First-principles data

| Formula | Symmetry | Theory | Atomic volume [Å³/atom] |
|---|---|---|---|
| PtCd | P4/mmm | r²SCAN | 17.0 |